Formula & Space group & System & Theory & Remark & Result \\
\hline
atomic Ni adsorbed on Al/Ni-terminated NiAl(110) precovered with 4.3 CN per nm² & - & periodic surface cell of 0.94 square nanometres & optB88-vdW//rev-vdW-DF2 & the same calculation in rev-vdW-DF2 missed its lab check on clean surfaces; the search may have missed a lower arrangement of the layer & E_f vs. bulk Ni -0.15 eV; coverage-induced change in adsorption energy from the clean surface (positive if weaker) -1.07 eV \\
one Zr atom on free-standing graphene with a divacancy whose 4 rim atoms are replaced by N & - & - & r²SCAN+rVV10 & not checked against measurements; leaving the opening costs more & through-plane migration barrier across the sheet from the landing site 1.46 eV \\
gas-phase reaction SiCl3N(C(CH3)(NCH(CH3)2))(CH(CH3)2) → CH3CH(CH3)NC(CH3)NC(CH3)CH3 + SiHCl3 & - & - & RPBE//PBE0-D3(BJ) & the same calculation in ωB97M-V missed its lab check on main-group barriers & activation enthalpy of an individual reaction step at 298 K 199.3 kJ mol⁻¹ \\
Ag & Fm-3m & substitutional Re on the Ag site at the maximum of the generalized stacking fault energy (GSFE) curve for 1/6[11-2] slip on the (111) plane & RPBE on r²SCAN geometries & not checked against measurements & ΔE_seg (site adjacent to the fault plane, nearest position, negative = segregation favored) 0.076 eV; ΔE_seg (most favorable site near the fault, negative = segregation favored) 0.001 eV \\
amorphous In2O3 & - & In atom (bonded to 5 O; to 6 O without the defect; 3.03 Å from the defect) at interstitial H (charge -1; as H on metal; nearest metals In at 1.9 Å, In at 2.0 Å, In at 2.9 Å, In at 3.0 Å and In at 3.2 Å) & HSE06 on r²SCAN geometries & such values missed their lab check, which had only other elements; a learned potential made the glass; usually not the lowest form at this charge; the sign means little, as η is near 1 & ¹¹⁵In C_Q -106 MHz \\
clean Ru(0001) & - & HfI4 adsorbed on a full inhibitor layer of (dimethylamino)trimethylsilane (bound by SiMe3(NMe2) → SiC5H14N* + ½ H2; 1.9 per nm²), less one molecule per cell,, 1.57 nm² periodic slab model & transition-state theory on rev-vdW-DF2//r²SCAN+rVV10 & not checked against measurements; with estimated vibrations & Arrhenius E_des for intact molecular desorption at 250 °C 4.25 eV; log10 of the molecular desorption rate constant in s⁻¹ at 150 °C -32.1; log10 of the molecular desorption rate constant in s⁻¹ at 250 °C -22.4; log10 of the molecular desorption rate constant in s⁻¹ at 350 °C -15.9 \\
NH2/H-terminated Si(100)-(2×1), one of each per dimer, with all NH2 groups on the same side of the dimer row & - & reaction N-H* + InMe3 → N-InMe2* + CH4 (first ligand exchange), 1.18 nm² simulation cell & r²SCAN+rVV10 & this method missed its lab check on barriers & forward reaction barrier from the adsorbed state 0.99 eV; ΔETS with reactants at infinite separation as reference 0.01 eV; reverse barrier height with respect to the products in their adsorbed state 1.64 eV \\
GaN:Mg,Hf (12.5 and 12.5 cat%, respectively), layered hexagonal structure with the layers fixed flat & - & relaxed lattice parameters and positions (zero stress), one Ga36Mg6Hf6N48 SQS, no configurational averaging & r²SCAN+rVV10 & - & mean net Bader charge of Ga 1.69 e; mean net Bader charge of Hf 2.36 e; mean net Bader charge of Mg 1.71 e; mean net Bader charge of N -1.77 e \\
reaction AsS(g) → As(g) + S(g) & - & - & CCSD(T)//ωB97X-D3(BJ) & not checked against measurements & bond dissociation energy (BDE) at 0 K 3.82 eV \\
solid Hf(C12H20N)(C7H7) (C12H20N has SMILES CC(C)(C)c1ccc(C(C)(C)C)[n-]1, C7H7 has SMILES C1=CC=C[CH-]C=C1) & - & molecular crystal, sp. gr. P21/c, Z(primitive) = 4, assumed isotypic with the Zr analogue & rev-vdW-DF2 & this method missed its lab check on differences between like compounds; this functional's sublimation energies depend on the pseudopotentials & ΔE_sub (static, no vibrations) 123.4 kJ mol⁻¹; latent heat of sublimation at 298 K, estimated by subtracting 2RT from the static energy 118.4 kJ mol⁻¹; cohesive energy of the crystal relative to unrelaxed molecules 125.1 kJ mol⁻¹; molecular relaxation energy (gas-phase minimum minus isolated molecule at its crystal geometry) -1.7 kJ mol⁻¹ \\
bond scission of adsorbed CH3C(C)CH3 that gives CH3C(C)CH2* and H* on rhodium (111) & - & - & harmonic transition-state theory on r²SCAN+rVV10//rev-vdW-DF2 & the same calculation in rev-vdW-DF2 missed its lab check on barriers; the slab's lower magnetic state isn't used & lg(k_fwd/s⁻¹) at 200 °C 6.7; lg(k_fwd/s⁻¹) at 300 °C 7.7; lg(k_fwd/s⁻¹) at 400 °C 8.5; log10 of the reverse rate constant in s⁻¹ at 300 °C, per site at unit coverages 6.9 \\
dried amorphous SiO2, with strained, exposed Si and 1.4 free OH per nm² & - & Al atom (in AlCl2; bonded to 2 Cl, and to 2 O of the surface) of reacted AlCl3 (split into AlCl2 (on O) and Cl (on Si)), coverage 0.69 per nm² & HSE06 ΔSCF on r²SCAN+rVV10 geometries & not checked against measurements; one small patch, and a learned potential made the glass; the surface is metastable, as it has a lower form; other products may be lower & Al 2p3/2 core-level shift with respect to Al bound to 3 Cl atoms in gaseous AlCl3 -1.83 eV \\
CsCl-type SrCd & - & r2SCAN-optimized geometry & r²SCAN + SOC & - & average Fermi velocity 7.50 ×10⁵ m/s \\
aqueous cleavage of the Si-O bond of SiF2-O in the ring SiF2O(SiH2O)3 (a cluster model of SiO2) by HF & - & 1 M etchant, 3 more waters treated explicitly, associative channel & ωB97M-V/C-PCM//B3LYP-D4 & this method missed its lab check; the change with temperature is unreliable & lg(k/s⁻¹) per bond from Eyring theory at 80 °C and c(etchant) = 1 mol/L 2.6 \\
CH3CHO adsorbed on Co(0001) & - & - & rev-vdW-DF2 & - & shortest C-Co distance (adsorbate C, surface Co) 1.99 Å; shortest O-Co distance (adsorbate O, surface Co) 2.01 Å; longest C-H bond length in the adsorbate 1.11 Å; adsorbate C–C bond length 1.50 Å; carbon–oxygen bond length in the adsorbate 1.38 Å \\
*SiBr3N(CH3)2 → *SiBr2N(CH3)2 + *Br on C54-TiSi2(111) (Si-terminated) & - & - & rev-vdW-DF2 & not checked against measurements & energy of reaction with all species adsorbed separately -1.11 eV \\